formula	space group	system	functional	remark	result
Ba1 Cd2 Cs2 Te4	C2/m	-	PET-OMat-S (machine-learned potential)	-	lowest optical phonon at the zone centre (negative if imaginary) 30.86 cm⁻¹
TaNbMoMn	P4mm	(110) surface, 8.8 Å film	r²SCAN+rVV10	doubtful: the cells may be in different spin or electronic states, so their differences needn't come from the stated change	work function 4.66 eV
Cu	Fm-3m	Sb substituting for Cu, 1 in 27	mBEEF	doubtful: it includes the strain energy of another functional's geometry	substitution energy 0.38 eV
ordered In4.5Ga0.5Sn	P4/mmm	neutral In on the Sn site (InSn), 24-atom supercell, referenced to the pure elements	r²SCAN+rVV10	-	formation energy -0.18 eV
Au7 Ge2 K4	R-3m	Al substitutional on Ge (AlGe), 1 in every 4 substituted	N12	doubtful: it includes the strain energy of another functional's geometry	substitution energy 0.20 eV
Ba2Bi2O2Te3	C2/m	-	DD-r²SCANH	-	calculated widest gap near the Fermi level 1.871 eV; calculated gap between filled and empty levels 1.871 eV
ordered YTe0.5Se0.5	P6_3/mmc	P substitutional on Se (PSe), 1 in every 8 substituted	r2SCAN meta-GGA	-	substitution energy -0.34 eV
Y3NbRu4	P4/mmm	(110) surface, 6.9 Å film	GGA-PBEsol	-	density of states within about 0.2 eV of the Fermi level 1.131 states/eV per atom
Pb1 Se2 Sn1	-	neutral Se on the Pb site (SePb) in a sheet, supercell of 36 atoms	HSE06 hybrid DFT	doubtful	electron affinity 4.86 eV
Hf1 Si3 Ta4(101) slab	I4/mcm	9.0-Å-thick slab	optB88-vdW	-	work function 3.98 eV
Ir3 La1 Ni2	P6/mmm	Co substitutional on Ni (CoNi), 1 in every 12 substituted	PET-OMat-S (machine-learned potential)	-	substitution energy 0.46 eV
LaAuSTe	Pbcm	As substituting for S, 1 in 8	r2SCAN meta-GGA	-	lattice constant a 6.585 Å; lattice constant b 7.805 Å; lattice constant c 8.057 Å; mean distance from the doped site to its nearest neighbour 2.492 Å; change in volume per atom 0.776 %
Co5 Fe1 Pd2(11-20) slab	P3m1	3.8-Å-thick slab	r2SCAN meta-GGA	-	surface energy 2.07 J/m²
Ag1 Au4 In1	P2/m	-	DFT-LDA	-	density of states within about 0.4 eV of the Fermi level 0.291 states/eV per atom
Cd3 S1 Se5 Zn3	P3m1	neutral Se vacancy defect (VSe) (site 3 of 5), supercell of 36 atoms	HSE06 hybrid DFT	doubtful	calculated widest gap near the Fermi level 1.807 eV
Cu4 La5 Zn1	P4/mmm	-	HSE06 hybrid DFT	-	density of states within about 0.2 eV of the Fermi level 0.706 states/eV per atom
Ag5 Pt2	-	film with its surfaces parallel to the (100) planes, around 9 Å thick, {310} surface in the parent cubic setting, substitutional Au on the outermost Ag sites	r2SCAN meta-GGA	doubtful	density of states within about 0.2 eV of the Fermi level 0.297 states/eV per atom
ZnTiF6	P-31c	Al substituting for Ti, 1 in 6	PBE0	-	calculated widest gap near the Fermi level 5.859 eV; calculated gap between filled and empty levels 1.491 eV; net spin moment of the cell 1 μB; largest spin moment on one atom 0.152 μB
In2 Ti5	C2/m	Cd substitutional on In (CdIn), 1 in every 8 substituted	GGA-PBEsol	-	density of states within about 0.4 eV of the Fermi level 1.161 states/eV per atom
Mo2 O9 Zn3	P2_1/m	In substitutional on Zn (InZn) (site 3 of 3), 1 in every 6 substituted	HSE06 hybrid DFT	-	calculated widest gap near the Fermi level 3.968 eV; calculated gap between filled and empty levels 0.000 eV
ordered Ge0.5Si0.5C	R3m	neutral Ge vacancy defect (VGe), supercell of 28 atoms	DFT-LDA	doubtful: the moment doesn't fit the electron count, so bands are partly filled on this k-mesh	net spin moment of the cell 1.73 μB; largest spin moment on one atom 0.383 μB
Mg9Si5	P63/m	In substituting for Mg (4-fold site), 1 in 18	r2SCAN meta-GGA	-	lattice constant a 7.150 Å; lattice constant c 12.34 Å; mean distance from the doped site to its 4 nearest neighbours 2.755 Å; change in volume per atom 0.707 %
ordered Ta0.5Nb0.5Ni5	P-1	-	PET-OMat-S (machine-learned potential)	-	volume 11.8 Å³ per atom
Ag2 Ge1 S1 Te2(010) slab	Cmc2_1	10.9-Å-thick slab	DFT-LDA	-	electron affinity 4.87 eV